Calculated properties

compound & space group & case & theory & remark & result \\
\hline
Ti2CoIn & C2/m & (100) surface, 12.3 Å film & HSEsol & - & electronic density of states near the Fermi level (within about 0.2 eV) 0.506 states/eV per atom \\
hafnium tantalum niobium nitride (Hf$_3$Ta$_2$NbN$_6$) & P3m1, no. 156 & neutral Nb-on-Hf antisite defect (site 2 of 3), 48-atom cell, from the pure elements & hybrid DFT (HSE06) & doubtful: it includes the strain energy of another functional's geometry & formation enthalpy 0.93 eV \\